Simulation summary

1. tetragonal BiGaNi2Zr2 in I-42d, tetragonal: DFT-r2SCAN mean optical dielectric constant 20.48